With PBEsol, we obtain for a Cr-on-Mn substitution (Cr(Mn)) (site 2 of 2) in Mn2Ti (No. 194) (12.5% Cr) a lattice constant a of 4.704 Å, a lattice constant c of 7.690 Å, a mean distance from the doped site to its 6 nearest neighbours of 2.382 Å and a change in volume per atom of 0.892 %. With PBE, we obtain for a P-on-O substitution (P(O)) (site 3 of 3) in Ti2SrBaO6 (No. 38) (8.33% P) a lattice constant a of 8.354 Å, a lattice constant b of 5.755 Å, a lattice constant c of 5.825 Å, a mean distance from the doped site to its 2 nearest neighbours of 2.431 Å and a change in volume per atom of 8.504 %. Calculations on Pb substituting for Ga in InGaAsSb (Pmm2) (1 in 8) with r2SCAN yield a lattice constant a of 4.381 Å, a lattice constant b of 4.349 Å, a lattice constant c of 6.175 Å, a mean distance from the doped site to its 4 nearest neighbours of 2.872 Å and a change in volume per atom of 2.518 %. With PBE, we obtain for VLi2O3 (No. 9) a lattice constant a of 5.197 Å, a lattice constant b of 8.494 Å, a lattice constant c of 5.023 Å, a density of 3.676 g/cm³, a mean distance to the nearest neighbour of 1.966 Å and a β of the conventional cell of 113.2 °. With PBEsol, we obtain for a C-on-N substitution (C(N)) (site 5 of 5) in Zr3HfN4 (No. 2) (1 in 16) a lattice constant a of 3.212 Å, a lattice constant b of 7.193 Å, a lattice constant c of 8.514 Å, a mean distance from the doped site to its 6 nearest neighbours of 2.264 Å and a change in volume per atom of 0.530 %. With PBEsol, we obtain for PdTiSi2 (No. 26) a lattice constant a of 3.728 Å, a lattice constant b of 4.758 Å, a lattice constant c of 6.525 Å, a density of 6.039 g/cm³, a mean distance to the nearest neighbour of 2.442 Å and a shortest distance between two atoms of 2.435 Å. With rVV10, we obtain for Al substituting for Ge (site 2 of 3) in Ge3Bi2Te6 (Cm) (1 in 9) a lattice constant a of 7.504 Å, a lattice constant b of 4.332 Å, a lattice constant c of 21.96 Å, a mean distance from the doped site to its 3 nearest neighbours of 2.796 Å and a change in volume per atom of -0.510 %. Calculations on a Zr-on-Ti substitution (Zr(Ti)) in Al3GaTi4 (No. 47) (1 in 16) with PBE yield a lattice constant a of 2.839 Å, a lattice constant b of 5.666 Å, a lattice constant c of 8.115 Å, a mean distance from the doped site to its 12 nearest neighbours of 2.895 Å and a change in volume per atom of 1.266 %. With PBEsol, we obtain for VTaP2 (No. 5) a lattice constant a of 4.584 Å, a lattice constant b of 10.94 Å, a lattice constant c of 7.200 Å and a β of the conventional cell of 108.1 °. Calculations on a 2D form of InSbTeSe2 with PBEsol yield a lattice constant a of 4.074 Å, a lattice constant b of 7.028 Å, a mean distance to the nearest neighbour of 2.785 Å, a height between the outermost atoms of 6.805 Å, a mean distance from Te to its 3 nearest neighbours of 3.082 Å and a mean distance from Se to its 3 nearest neighbours of 2.728 Å. Calculations on a Bi-on-Hf substitution (Bi(Hf)) in Hf2Y2O7 pyrochlore (1 in 8) with PBE yield a lattice constant a of 10.58 Å, a mean distance from the doped site to its 6 nearest neighbours of 2.253 Å and a change in volume per atom of 2.289 %. Calculations on a 2D form of GaIn5Te2Se4 with PBEsol yield a lattice constant a of 4.051 Å, a lattice constant b of 21.01 Å, a mean distance to the nearest neighbour of 2.644 Å, a height between the outermost atoms of 5.564 Å and a mean distance from In to its 4 nearest neighbours of 2.720 Å.